At the MACE-MPA-0 (machine-learned potential) level, Al1 Co1 Fe1 (space group No. 194) shows a B$_{0}$ of 176 GPa.
At the HSE06+D3(BJ) level, C$_{6}$H$_{16}$Cu$_{2}$N$_{2}$O$_{12}$ (space group No. 2) (pressure: 1 GPa) (remark: without LO-TO splitting) shows a highest optical phonon frequency at Γ of 3607 cm-1.
At the BEEF-vdW level, Ni3 Zn1 (space group No. 139) shows a calculated band gap E$_{g}$ of 0.0 eV.
According to DFT (PBEsol), Pt2ZnPb2 (space group P-3m1) has an E$_{f}$ of -0.2 eV/atom.
According to DFT (PBEsol), As1 Fe1 O4 (space group No. 5) (at the lattice parameters of FePO$_{4}$) (remark: doubtful) has an electron band mass of 4.15 m₀.
According to SevenNet-0 (machine-learned potential), CaMg2AgSi (space group I4mm) has a V/N of 23 Å^3/atom.
According to DFT (PBEsol), Al6 Ni1 Ru3 (space group No. 38) has a density of electronic states g(E) within roughly 0.2 eV on either side of the Fermi level of 0.374 states/eV per atom.
At the HSE06 hybrid DFT level, In6GaAsP2Sb4 (space group Cm) shows a calculated direct gap E$_{g}$,dir of 0.222 eV.
According to SCAN, hematophanite (Pb$_{4}$Fe$_{3}$O$_{8}$Cl) (pressure: 3 GPa) has a net spin moment of 0.9 Bohr magnetons per atom.
At the WC level, Ga1 Mn1 Ta1 (space group No. 107) shows a density of electronic states g(E) within roughly 0.2 eV on either side of the Fermi level of 1.018 states/eV per atom, an average electron speed at the Fermi level of 2.006 10⁵ m/s, a spin polarization near the Fermi level of 3.33 % and a maximum site-projected spin moment of 0.389 Bohr magnetons.
At the PET-OMAD-S (machine-learned potential) level, Al4 Ru5 Ta1 (space group No. 123) shows a B$_{0}$ of 214 GPa.
According to HSE06 hybrid DFT, B2 Ti1 (space group No. 166) has a density of electronic states g(E) within roughly 0.2 eV on either side of the Fermi level of 0.235 states/eV per atom.
At the MACE-MPA-0 (machine-learned potential) level, Ba2 O4 Ta1 (space group No. 139) shows a min. optical phonon freq. at Γ (imag. as negative) of 71.67 cm-1.
According to mBJ, O4 Pb2 Sn1 (space group No. 139) (pressure: 3 GPa) has a calculated direct gap E$_{g}$,dir of 3.122 eV.
At the PET-OMat-S (machine-learned potential) level, Chevrel-phase UMo$_{6}$S$_{8}$ shows an E$_{f}$ of -0.8 eV/atom.
At the DFT (PBEsol) level, In2AlGaS4 (space group P1) (remark: doubtful: the gap is so narrow that the bands may be inverted) shows an electron band mass of 0.24 m₀.
According to HSE06 hybrid DFT, Ag2 O4 Pb1 Si1 (space group No. 82) (pressure: 16 GPa) has a ΔV/V$_{0}$ of -12.58 %.
At the vdW-DF-C09 level, Ba1 La2 O4 (space group No. 63) (uniaxially strained by +1.5% along [100]) shows an electron band mass of 0.75 m₀.
At the r2SCAN+rVV10 level, Au2 Cu1 Ge4 (space group No. 166) shows a V/N of 18 Å^3/atom.
According to non-SCC DFTB+LJ (tight binding), C$_{4}$H$_{12}$Si (space group No. 62) (pressure: 8 GPa) has an electron band mass of 4.36 m₀.
According to SCAN+rVV10, Cd1 Mg1 Se3 Zn1 (space group No. 186) has a calculated direct gap E$_{g}$,dir of 1.534 eV.
At the DFT (PBEsol) level, O6 Pb2 Sc1 Ta1 (space group No. 127) (under uniaxial strain of -3% in the [100] direction, other dimensions fixed) shows a calculated band gap E$_{g}$ of 1.7 eV.
According to DFT (PBEsol), In2 Mg1 S3 (space group No. 164) has a density of 4.733 g/cm³, an average nearest-neighbor distance of 2.700 Å, a unit-cell parameter a of 3.846 Å, a cell length c of 9.591 Å and a mean bond length between the In site and its 6 nearest neighbours of 2.787 Å.
At the r2SCAN meta-GGA level, GdOH (space group R-3m) (-1.5% biaxial strain in the (0001) plane) shows a directionally averaged hole effective mass (harmonic mean) of 0.865 m₀, a maximum site-projected spin moment of 6.750 Bohr magnetons, an energy difference ΔE with respect to the unstrained lattice of 5.236 meV atom⁻¹ and an average in-plane stress (tensile positive) of -4.026 GPa.